First-principles data

At the SCAN+rVV10 level, Pt replacing Ni in MgNi2P2 (magnesium nickel phosphide) [I4/mmm] (1 in 10) (remark: doubtful: it includes the strain energy of another functional's geometry) shows a substitution energy of 0.21 eV.

At the DFT-r2SCAN level, the neutral Ni vacancy in intermetallic NiSn2 [Fm-3m] (24-atom cell) (remark: doubtful) shows a density of states within about 0.4 eV of the Fermi level of 0.357 states/eV per atom.